DFT results

[MS-B86bl] cubic antiperovskite Ba3OSn: ΔHf = -1.4 eV/atom
[MACE-MPA-0+D3(BJ) (machine-learned potential)] monoclinic O8SiSn3 (No. 10): ΔHf = -2.1 eV/atom
[r2SCAN] tetragonal magnesium manganese copper sulfide (MgMnCu2S4) (No. 121), (100)-oriented surface, 5.3 Å film: net magnetization = 0.4 μB per atom
[HSE06] orthorhombic magnesium mercury sulfide (Mg2HgS3) (No. 43), (010)-oriented surface, 12.1 Å film: ionization potential (IP) = 6.9 eV
[PBEsol] MgCd6SeTe6 (R3m), Sb substituting for Se, 1 in 4: total magnetization of the cell = 0.994 μB, maximum atom-resolved spin moment = 0.220 μB
[SevenNet-l3i5 (machine-learned potential)] orthorhombic Al2InIr2NiTi3 (No. 38): volume per atom = 15 Å^3/atom
[r2SCAN] Ca3Mg3In2Ga (P-62m), (10-10) surface, 13.7 Å film (remark: doubtful): N(E) within ~0.2 eV of EF = 0.549 states/eV per atom
[r2SCAN+SOC] Au5Ga2Pb2 (C2/m) (remark: doubtful: it includes the strain energy of another functional's geometry): ΔHf = -0.1 eV/atom